With HSE06 on r2SCAN+rVV10 geometries, we obtain for sphalerite-type BeO with Zn occupying 33.3% of the cation sublattice (zero stress, one Be32Zn16O48 special quasirandom structure (SQS)) (remark: this method missed its lab check) a calculated band gap (counting any defect levels) of 5.2 eV.